DFT results

| compound | system | method | remark | result |
|---|---|---|---|---|
| amorphous Si3N4 with 4.3 NH2 and 4.3 NH per nm² | bis(cyclopentadienyl)ruthenium adsorbed on a full inhibitor layer of acetic acid (bound by AcOH + NH2* → C2H3O2* + NH3; 4.3 per nm²), less one molecule per cell,, 1.16 nm² cell | transition-state theory on HSE06-D3(BJ)//r2SCAN+rVV10 | not checked against measurements; one patch of a glass that a learned potential made; the slab has a lower form; with estimated vibrations | Arrhenius activation energy Ea,des for desorption of the intact molecule, T = 250 °C 0.74 eV; log10(k_des/s⁻¹) for molecular desorption at 150 °C 7.4; log10(k_des/s⁻¹) for molecular desorption at 250 °C 9.1; log10(k_des/s⁻¹) for molecular desorption at 350 °C 10.3 |
| amorphous SiO2 surface bearing 4.1 OH groups per nm² | bis(ethylcyclopentadienyl)ruthenium adsorbed on a full inhibitor layer of 2,2,6,6-tetramethyl-3,5-heptanedione (enol) (bound by Hthd + OH* → C11H19O2* + H2O; 1.4 per nm²), slab cell with a surface area of 1.45 nm² | transition-state theory on optB88-vdW//r2SCAN+rVV10 | not checked against measurements; one patch of a glass that a learned potential made; the reference layer relaxed to a lower form; the slab has a lower form; with estimated vibrations | Arrhenius activation energy Ea,des for desorption of the intact molecule, T = 250 °C 1.08 eV; log10(k_des/s⁻¹) for molecular desorption at 150 °C 5.3; log10(k_des/s⁻¹) for molecular desorption at 250 °C 7.8; log10(k_des/s⁻¹) for molecular desorption at 350 °C 9.5 |
| amorphous HfO2 with 6.7 OH per nm² | H2O adsorbed on a full inhibitor layer of trimethoxy(propyl)silane (bound by Si(nPr)(OMe)3 + H* → SiC5H13O2* + CH4O; 2.5 per nm²), 1.19 nm² cell | transition-state theory on r2SCAN+rVV10 | this method missed its lab check on layers' densities and losses; one patch of a glass that a learned potential made | Arrhenius activation energy Ea,des for desorption of the intact molecule, T = 250 °C 0.61 eV; base-10 logarithm of the Arrhenius A factor for non-dissociative desorption in s⁻¹ at 250 °C 16.0; log10(k_des/s⁻¹) for molecular desorption at 150 °C 8.7; log10(k_des/s⁻¹) for molecular desorption at 250 °C 10.1; log10(k_des/s⁻¹) for molecular desorption at 350 °C 11.1; log10(k_des/s⁻¹) for molecular desorption at 450 °C 11.7 |
| W(110) (clean surface) | tetrakis(dimethylamido)hafnium adsorbed on a full inhibitor layer of trimethoxy(phenyl)silane (bound by SiPh(OMe)3 → SiC9H13O3* + ½ H2; 1.3 per nm²), slab cell with a surface area of 1.48 nm² | transition-state theory on r2SCAN+rVV10 | not checked against measurements; with estimated vibrations | Arrhenius activation energy Ea,des for desorption of the intact molecule, T = 250 °C 0.98 eV; base-10 logarithm of the Arrhenius A factor for non-dissociative desorption in s⁻¹ at 250 °C 19.1; log10(k_des/s⁻¹) for molecular desorption at 150 °C 7.4; log10(k_des/s⁻¹) for molecular desorption at 250 °C 9.7; log10(k_des/s⁻¹) for molecular desorption at 350 °C 11.2 |
| pristine TiN(100) | MoF6 adsorbed on a full inhibitor layer of acetic acid (bound by AcOH → C2H3O2* + ½ H2; 5.6 per nm²), less one molecule per cell,, slab cell with a surface area of 1.78 nm² | transition-state theory on optB88-vdW//r2SCAN+rVV10 | not checked against measurements; with estimated vibrations | Arrhenius activation energy Ea,des for desorption of the intact molecule, T = 400 °C 3.40 eV; log10(k_des/s⁻¹) for molecular desorption at 250 °C -15.0; log10(k_des/s⁻¹) for molecular desorption at 400 °C -7.7; log10(k_des/s⁻¹) for molecular desorption at 550 °C -3.1 |
| Ru(0001), with a quarter layer of O in hcp hollows (2×2) | bis(ethylcyclopentadienyl)ruthenium adsorbed, 1.01 nm² cell | transition-state theory on optB88-vdW//r2SCAN+rVV10 | not checked against measurements; crowded by its periodic images | Arrhenius activation energy Ea,des for desorption of the intact molecule, T = 250 °C 1.34 eV; log10(k_des/s⁻¹) for molecular desorption at 150 °C 1.9; log10(k_des/s⁻¹) for molecular desorption at 250 °C 5.0; log10(k_des/s⁻¹) for molecular desorption at 350 °C 7.0; log10(k_des/s⁻¹) for molecular desorption at 450 °C 8.5 |
| amorphous Al2O3 surface bearing 7.2 OH groups per nm² | diethylzinc adsorbed, slab cell with a surface area of 1.11 nm² | transition-state theory on optB88-vdW//r2SCAN+rVV10 | not checked against measurements; one patch of a glass that a learned potential made; the slab has a lower form | Arrhenius activation energy Ea,des for desorption of the intact molecule, T = 250 °C 1.00 eV; log10(k_des/s⁻¹) for molecular desorption at 150 °C 5.3; log10(k_des/s⁻¹) for molecular desorption at 250 °C 7.7; log10(k_des/s⁻¹) for molecular desorption at 350 °C 9.2; log10(k_des/s⁻¹) for molecular desorption at 450 °C 10.3 |
| bare Cu(111) | tetrakis(dimethylamido)hafnium adsorbed on a full inhibitor layer of pyrrole (bound by pyrrole → C4H4N* + ½ H2; 4.0 per nm²), less one molecule per cell,, 1.48 nm² cell | transition-state theory on optB88-vdW//r2SCAN+rVV10 | not checked against measurements; the inhibitors move aside, over an unknown barrier; with estimated vibrations | Arrhenius activation energy Ea,des for desorption of the intact molecule, T = 250 °C 1.25 eV; log10(k_des/s⁻¹) for molecular desorption at 150 °C 7.4; log10(k_des/s⁻¹) for molecular desorption at 250 °C 10.3; log10(k_des/s⁻¹) for molecular desorption at 350 °C 12.2 |